DFT results

diffusion of the interstitial C along the (211) twin boundary in C11b WSi2 by DFT-r2SCAN (remark: not checked against measurements; some host atoms leave their sites in the lowest form) -> migration barrier (along [1-20]) 1.66 eV, migration barrier (along [21-5]) 1.66 eV, migration barrier in the easiest direction minus the bulk's 0.78 eV, migration barrier in the easiest direction minus the bulk's, plus the segregation energy -2.01 eV